DFT results

Within HISS, Sn<sub>2</sub>Au<sub>9</sub>W (P1) (mid pair) (remark: doubtful: it includes the strain energy of another functional's geometry) is found to have a defect pairing energy (negative when pairing is favourable) of -0.262 eV. Within DFT (r2SCAN), KFr<sub>2</sub>I<sub>3</sub> (P-3m1) is found to have a lattice constant a of 5.375 Å, a lattice parameter c of 26.85 Å, a density ρ of 4.281 g/cc, a mean nearest-neighbour distance of 3.805 Å and a mean interatomic distance between iodine and its 6 nearest neighbouring atoms of 3.831 Å. Within DFT (r2SCAN), a neutral Cu vacancy (site 1 of 4) in Au5Cu7 (C2/m) (36-atom cell) is found to have an average DOS within approximately ±0.4 eV of the Fermi level of 0.287 states/eV per atom. Within DFT-LDA, PtNiTi<sub>2</sub>Ge<sub>2</sub> (P-4m2) is found to have a bulk modulus B<sub>0</sub> of 174 GPa. Pd<sub>5</sub>ZrSc<sub>4</sub> (110) (P4/mmm) (slab thickness = 4.6 Å) was studied in DFT (r2SCAN), where its mean nearest-neighbour distance equals 2.669 Å, its slab thickness d between the centres of the outermost atoms equals 2.431 Å and its shortest nearest-neighbor distance equals 2.665 Å. Hf<sub>6</sub>CN<sub>2</sub> (P-31m) was studied in r2SCAN+SOC, where its E<sub>form</sub> equals -1.17 eV per atom. Within DFT (r2SCAN), Ta3Mn (P4/mmm) is found to have a lattice constant a of 3.125 Å and a lattice parameter c of 6.617 Å. A neutral H interstitial in Na4FeO3 (Cc) (48-atom cell) was studied in DFT (PBEsol), where its greatest distance moved by any host atom equals 0.623 Å. ordered LiBa<sub>0.5</sub>Sr<sub>0.5</sub>Sb (11-20) (P-3m1) (slab thickness = 9.7 Å) was studied in DFT (PBEsol), where its electron affinity (EA) equals 2.35 eV. A (110) thin film of SnCsS<sub>3</sub> (around 7 angstroms thick, outermost sulfur swapped out for tellurium) was studied in WC, where its calculated E<sub>gap</sub> equals 1.58 eV. CoRb<sub>3</sub>H<sub>6</sub> (110) (Fm-3m) (slab thickness = 8.9 Å) was studied in hybrid DFT (HSE06), where its slab thickness d between the centres of the outermost atoms equals 8.060 Å and its shortest nearest-neighbor distance equals 1.544 Å. CrAgP<sub>2</sub>S<sub>6</sub> (P2/c) was studied in DFT (r2SCAN) (remark: not the ground state), where its largest local magnetic moment (spin contribution) equals 2.889 Bohr magnetons. ordered Zr<sub>0.5</sub>Ti<sub>0.5</sub>N (001) (I4<sub>1</sub>/amd) (slab thickness = 4.4 Å) was studied in SCAN+rVV10, where its electron work function equals 2.68 eV. As substituting for Si in Mg2SiO4 (Fd-3m) (1 in 8) was studied in DFT (PBEsol), where its total spin moment m<sub>s</sub> of the cell equals 1 Bohr magnetons and its largest local magnetic moment (spin contribution) equals 0.173 Bohr magnetons. Within DFT (PBEsol), the (110) surface of Y3ScAg2 (P4/mmm) (7.5 Å film) is found to have a calculated E<sub>gap</sub> of 0.00 eV. Ti7TaC4 (R3m) was studied in r2SCAN+rVV10, where its average DOS within approximately ±0.4 eV of the Fermi level equals 0.537 states/eV per atom. Within WC, HfZrCr4 (F-43m) is found to have an average DOS within approximately ±0.4 eV of the Fermi level of 0.808 states/eV per atom. Ga<sub>Sn</sub> (site 2 of 2) in PtSn<sub>2</sub>TaSe<sub>8</sub> (P3m1) (12.5% Ga doping) was studied in r2SCAN+rVV10, where its average DOS within approximately ±0.4 eV of the Fermi level equals 0.275 states/eV per atom. ZrScTe (P4/nmm) was studied in DFT (r2SCAN), where its E<sub>form</sub> equals -0.84 eV per atom. Within rVV10, a 2D form of ordered W<sub>0.6</sub>Mo<sub>0.4</sub>S<sub>1.2</sub>Se<sub>0.8</sub> (Cm) (2L) is found to have a cleavage energy of 0.48 J/m². ordered In<sub>0.4</sub>Ga<sub>0.2</sub>Al<sub>0.4</sub>As (Imm2) was studied in PET-OMAD-S (machine-learned potential), where its atomic volume equals 24.9 A^3/atom. AlSc<sub>6</sub>N<sub>7</sub> (001) (C2/m) (slab thickness = 13.8 Å) was studied in mBEEF, where its E<sub>vac</sub> − E<sub>VBM</sub> equals 3.95 eV. Within hybrid DFT (HSE06), AlIn<sub>2</sub>N<sub>3</sub> (100) (I-4m2) (slab thickness = 6.7 Å) is found to have a γ<sub>surf</sub> of 1.65 J/m². Ga<sub>2</sub>Ni<sub>4</sub>La<sub>3</sub> (010) (C2/m) (slab thickness = 4.2 Å) was studied in DFT (PBEsol), where its electron work function equals 2.89 eV.